According to r²SCAN on HSE06 geometries, Sr on Hf's site next to a vacancy of O in HfO2 (Pca21) (charge +1, spin 1/2, on the O site with 3 Hf at a mean 2.10 Å, about C1 symmetry, nucleus: Sr with 7 O at 2.30 to 2.72 Å, part of the defect, 2.67 Å from the atom with the most spin) (remark: this charge is never the stable one; the electron may be partly the host's own) has a nuclear quadrupole coupling constant of ⁸⁷Sr of -124 MHz and a site spin magnetisation (Voronoi-cell integration) of 0.007 electrons.